Compound, Space group, System, Functional, Phonon frequency below which 50% of the heat is carried [cm⁻¹], Phonon frequency below which 90% of the heat is carried [cm⁻¹]
CuAsTe3, Cmc21, at 300 K, r²SCAN+rVV10, 33, 88